DFT results

| formula | space group | case | theory | remark | result |
|---|---|---|---|---|---|
| water attack on the SiN_x model cluster Si(NH2)3-NHSi(NH2)3 in the aqueous phase with rupture of the Si–N bond | - | 3 additional explicit water molecules, pure water, associative mechanism | r2SCAN-D4/SMD//B3LYP-D4 | this method missed its lab check | G_rel of the product complex (25 °C, reference: infinitely separated reactants) -66.1 kJ mol⁻¹ |
| C interstitial near SiO2 on polar-face 4H-SiC | - | 4H-SiC(0001) Si-face/SiO2 interface 1, site 0.5 Å on the 4H-SiC side, 2 C and 1 Si bonds at charge +2 vs. 1 C and 3 Si bonds at charge -2 | TASK | one site in one model; a lower state of another sort isn't counted; the same calculation in HSE06 missed its lab check | defect effective U parameter centered on charge state 0 1.26 eV |
| transition state for diffusion of N into the stepped Mo(321) surface | - | N areal density 1.8 nm⁻², path endpoints: lowest-energy subsurface sites ≤ 2.15 Å and 2.15–4.3 Å deep | rev-vdW-DF2 | - | vertical offset of N above the highest atoms of the clean substrate -3.95 angstrom; nearest N–Mo separation 1.94 angstrom; atoms-in-molecules (AIM) charge of nitrogen -1.34 e |
| gaseous In(NMe2)2 | - | name: bis(dimethylamido)indium | binary-encounter-Bethe (BEB) theory on Hartree-Fock orbitals with an ωB97M-V threshold | not checked against measurements; its ionization threshold is unsure | peak electron-impact TICS 20.0 Å²; electron energy at the peak of the ionisation cross section 76 eV |
| 4H-SiC(0001), with one OH on each top Si atom | - | N atom (in C8H25HfN4; bonded to 2 C and Hf) of reacted Hf(NMe2)4 (turned into C8H25HfN4 (with H from the slab, on O)), coverage 1.02 per nm² | r2SCAN ΔSCF on r2SCAN+rVV10 geometries | not checked against measurements; an idealized termination; other products may be lower | N 1s ΔBE (ref.: N bound to 2 C and 1 Hf in gaseous Hf[N(CH3)2]4) -0.67 eV; initial-state component of the N 1s XPS chemical shift with respect to N bonded to 2 C and Hf in gaseous tetrakis(dimethylamido)hafnium 0.29 eV; core-hole screening contribution to the N 1s core-level shift with respect to N bound to 2 C and Hf in gas-phase TDMAH -0.96 eV |
| one Ru atom on free-standing monolayer 1H-TaS2 with O in place of one S of the upper face | - | - | RPBE on rev-vdW-DF2 geometries | not checked against measurements | ΔE‡ for passage through the sheet from the most stable site 3.58 eV |
| asymmetric Σ3 (552)//(112) tilt boundary about [1-10] in BCC Fe | - | - | DFT (r2SCAN) | this method missed its lab check; r2SCAN probably overstates its magnetism | γ_GB 1.232 J/m^2; V_exc/A 0.24 angstrom |
| monoclinic HfO2(001) on amorphous SiO2 | - | O atom (bonded to 1 Si at 1.66 Å and 2 Hf at 2.18 to 2.26 Å; 2.1 Å from the defect's centre; 0.1 Å into the amorphous SiO2 from the interface) at an O vacancy (charge +2; 0.5 Å into the monoclinic HfO2 from the interface) in a stack | hybrid DFT (HSE06) | one small model of the interface; atoms move off their sites | ground-state intrinsic atomic orbital charge q_IAO of O -0.88 e |
| O vacancy near the interface of SiO2 on Si(001) under 1.5% biaxial tension | - | depth 2.7 Å from interface 1 into amorphous SiO2, site bonded to 2 Si, E_F at VBM(Si), relative to gas-phase O2 molecules | hybrid DFT (HSE06) | one site in one model; not checked against measurements | ΔE_f, charge state +1 8.63 eV; ΔE_f, charge state 0 5.55 eV |
| the gas-phase protolysis WO2Cl2 + HI → WO2ClI + HCl | - | - | ωB97X-D3(BJ) | - | entropy of activation at 298 K with respect to the free reactants (singlet channel, 1 bar standard state) -145.5 J/(mol K); zero-point energy of the singlet transition state relative to the separated reactants -2.0 kJ mol⁻¹ |
| zinc-blende aluminum arsenide | F-43m | interstitial oxygen (O_{i}), zero net charge | r2SCAN + T-matrix | not checked against measurements; rough, as an atom is too loosely held to be harmonic | phonon-scattering resonance frequency f_res 0.55 THz |
| amorphous Si3N4 with 4.3×10¹⁴ cm⁻² NH2 and 4.3×10¹⁴ cm⁻² NH | - | HfCl4 adsorbed on a full inhibitor layer of trichloro(propyl)silane (bound by Si(nPr)Cl3 + H* → SiC3H7Cl2* + HCl; 2.6 per nm²), cell footprint 1.16 nm² | ωB97M-V//r2SCAN+rVV10 | not checked against measurements; one patch of a glass that a learned potential made; the slab has a lower form | molecular adsorption energy (negative if bound) -0.78 eV |